Computed values

glassy In$_{2}$O$_{3}$, In atom (with a share of the trapped electrons; neighbours O at 2.12, 2.13 and 2.14 Å; nearest metal In at 2.88 Å; 1.76 Å from the defect) at an O vacancy (charge 0; the missing O was bonded to 3 In; nearest metals In at 1.8 Å, In at 2.0 Å, In at 2.6 Å, In at 3.5 Å and In at 3.8 Å) | HSE06 on r2SCAN geometries (remark: such values missed their lab check, which had only other elements; a learned potential made the glass; the structure isn't a minimum in HSE06) | ¹¹⁵In quadrupolar coupling constant C_Q: -228 MHz | EFG asymmetry parameter η: 0.41
Co(EtCp) adsorbed on Co/Si-terminated CoSi2(110) | rev-vdW-DF2 (remark: this method missed its lab check) | E$_{form}$ (ref. Co(s), CH$_{4}$(g), H$_{2}$(g)): 5.17 eV
HfZrO4 (space group Pc), F on O's site next to Sr on Hf's site, polar orthorhombic phase, Hf and Zr in alternate (001) planes, charge 0, spin 1/2, on the O site with 2 Hf and 1 Zr at a mean 2.11 Å, about C1 symmetry, nucleus: O with 2 Hf at 2.05 to 2.13 Å and 1 Zr at 2.17 Å, 2.71 Å from the atom with the most spin | PBEsol on HSE06 geometries (remark: this charge is never the stable one; the defect's images may have set the spin's place) | a$_{iso}$(¹⁷O): -4.21 MHz | anisotropic ¹⁷O hyperfine coupling constant b (A∥ = a + 2b): -8.98 MHz | ¹⁷O nuclear quadrupole coupling e²Qq/h: 0.73 MHz | local spin population from Voronoi analysis: 0.057 electrons
NO on the monoclinic HfO$_{2}$($\bar{1}$11) facet, hydroxylated with 2.3 terminal and 2.3 bridging OH per nm² and carrying 2.3 H$_{2}$O per nm², molecular adsorption, coverage 0.76 nm⁻² | rev-vdW-DF2//r2SCAN+rVV10 (remark: not checked against measurements) | electronic adsorption energy ΔE$_{ads}$, exothermic negative: -0.47 eV
uncovered (110) surface of TiO$_{2}$ in the rutile structure, etch step *TiF + HF(g) → *TiF-F + H (on 1 O) (HF splitting its H-F bond; once the site has reacted with 1 HF), 1.15 nm² supercell | HSE06-D3(BJ)//r2SCAN+rVV10 (remark: not checked against measurements; a higher saddle may lie on the way; sensitive to the slab's thickness) | forward activation barrier starting from the adsorbed reactant: 0.92 eV | transition state energy with respect to the separated reactants: 0.11 eV | reverse activation energy: 0.29 eV
GaN (wurtzite), Sr content 12.5% and Ge content 12.5% of cation sites, fully relaxed, one Ga$_{36}$Sr$_{6}$Ge$_{6}$N$_{48}$ SQS, lowest unconstrained polarization switching pathway found for 48 f.u. | GGA-PBEsol (remark: not checked against measurements) | transition-state energy for polarization switching, relative to the initial polar state: 88.0 meV per formula unit
gaseous HOI, name: hypoiodous acid | binary-encounter-Bethe (BEB) theory on G0W0 levels//ωB97X-D3(BJ) (remark: not checked against measurements) | electron energy at the peak of the ionisation cross section: 67 eV
amorphous In-Zn oxide (In:Zn = 5:1), O atom (bonded to 3 In; 3.61 Å from the defect) at interstitial H (charge +1; as a hydroxyl; nearest metals Zn at 2.3 Å, Zn at 2.3 Å, In at 2.5 Å, In at 2.6 Å and In at 2.7 Å) | r2SCAN meta-GGA (remark: not checked against measurements; a learned potential made the glass; without the cell's charged background, about 0.2 eV higher per unit of positive charge; with the core hole its sign may differ) | ΔE$_{B}$(O 1s, initial state) with respect to the pristine-film O average: -0.41 eV | O 1s binding energy shift in the initial-state approximation, relative to the same atom without the defect: 0.08 eV
a-In–Ga–Zn–O with cation ratio In:Ga:Zn = 3:1:2, O atom (bonded to 2 Ga and 2 Zn; 3.37 Å from the defect) at an O vacancy (charge +2; the missing O was bonded to 2 In, 1 Ga and 1 Zn; nearest metals In at 1.9 Å, Ga at 2.0 Å, In at 2.6 Å, In at 2.9 Å and Zn at 3.2 Å) | HSE06 on r2SCAN geometries (remark: such values missed their lab check; a learned potential made the glass; includes a lasting rearrangement of the glass) | C_Q(¹⁷O): -3.32 MHz
2H-aluminum nitride, scandium-oxygen pair (Sc$_\text{Al}$–O$_\text{N}$), charge 0, spin 1/2, about C1 symmetry, nucleus: Al with 4 N at 1.87 to 1.90 Å, 5.28 Å from the atom with the most spin | r2SCAN on HSE06 geometries (remark: the isotropic part lacks core polarization) | ²⁷Al isotropic hyperfine coupling constant: 31.5 MHz | ²⁷Al anisotropic hyperfine constant b (A∥ = a + 2b): 1.52 MHz
Si(100)-(2×1), with one NH2 and one H on each dimer, and every NH2 on the same side of the row, band of the wag of NH2 bonded to Si (3 modes per cell) at the reacting site before the step N-H* + SiMe3(NMe2) → N-SiMe3* + HNMe2, 1.2 nm² cell | rev-vdW-DF2 (remark: not checked against measurements) | IR intensity per cell with the field normal to the surface: 140 km/mol
ScF3(100) at its sixfold site, reaction Sc(HCOO)2* + F* → Sc vacancy + ScF(HCOO)2(g) at a top Sc atom (originally bonded to 6 F), 1.62 nm² cell | RPBE//r2SCAN+rVV10 (remark: not checked against measurements; includes a rearrangement of the surface; the vacancy's form may be peculiar to r2SCAN+rVV10) | ΔE$_{des}$ of the etch product: 3.71 eV
As at the Σ7 (321)[$\bar{1}$11] symmetric tilt grain boundary in bcc Mo, Γ = 1/0.93 atoms/nm² | GGA-PBEsol (remark: the same calculation in r2SCAN missed its lab check) | minimum segregation energy over all sites, relative to a substitutional site in bulk Mo (negative if bound): -1.14 eV
amorphous GaZnO_x (Ga/Zn = 1/5), O atom (bonded to 1 Ga and 2 Zn; 2.17 Å from the defect) at interstitial H (charge -1; as a hydroxyl; nearest metals Ga at 2.3 Å, Zn at 2.6 Å, Zn at 2.7 Å, Ga at 2.7 Å and Ga at 3.4 Å) | r2SCAN meta-GGA (remark: not checked against measurements; a learned potential made the glass; metals trap two of the electrons, and in HSE06 such forms are almost never as stable as charge +1; without the cell's charged background, about 0.2 eV higher per unit of positive charge; with the core hole its sign may differ) | ΔE$_{B}$(O 1s, initial state) with respect to the pristine-film O average: -0.55 eV | O 1s binding energy shift in the initial-state approximation, relative to the same atom without the defect: -0.01 eV
the gas-phase protolysis VOCl3 + H2O2 → VO(OOH)Cl2 + HCl | PW6B95-D3(BJ)//ωB97X-D3(BJ) (remark: the same calculation in ωB97M-V missed its lab check on activation energies) | H(TS) − H(separated reactants) at 298 K on the singlet (S = 0) surface: 47.1 kJ mol⁻¹
hydroxylated α-Al$_{2}$O$_{3}$(1$\bar{1}$02) with 4.1 μ1-OH and 4.1 bridging OH per nm², ordered monolayer of the silanetriol C4H12O3Si (O-H* + R-Si(OH)3 → O-Si(OH)2R* + H2O, R = butyl), 4.11 molecules/nm², 1 per cell | BEEF-vdW on rev-vdW-DF2 geometries (remark: this kind of calculation missed its lab check; such changes were mostly too negative; the silanes aren't cross-linked) | work function shift ΔΦ on coating (vacuum-level step, excluding band bending): -0.06 eV